DFT results

The reaction [C4H9S]* + MoCl5 → Cl* + [C4H9S]MoCl4 at a full inhibitor layer of butanethiol (bound by BuSH → C4H9S* + ½ H2; 6.1 per nm²) on W(110) (clean surface) (1.48 nm² supercell, gas pressure 10 Pa) was studied in transition-state theory on rev-vdW-DF2//r2SCAN+rVV10 (remark: not checked against measurements; each molecule is taken to wait as the bound ion; from a constrained structure, not a true saddle; the top may be a constrained point on the way into the layer; with estimated vibrations), where its log10 of the reactive sticking coefficient at 400 °C equals -22.5.
The reaction O-[C3H9Si]* + Ru(EtCp)2 → O-Ru(EtCp)* + [C3H9Si]EtCp (Ru(EtCp)2 = bis(ethylcyclopentadienyl)ruthenium) at a full inhibitor layer of (dimethylamino)trimethylsilane (bound by SiMe3(NMe2) + H* → SiC3H9* + C2H7N; 3.1 per nm²) on OH-terminated monoclinic HfO2(-111) (2.3 terminal and 2.3 bridging OH nm⁻²) (1.31 nm² supercell, gas pressure 10 Pa) was studied in transition-state theory on HSE06-D3(BJ)//r2SCAN+rVV10 (remark: not checked against measurements; from a constrained structure, not a true saddle; with estimated vibrations), where its log10 of the reactive sticking coefficient at 250 °C equals -58.4.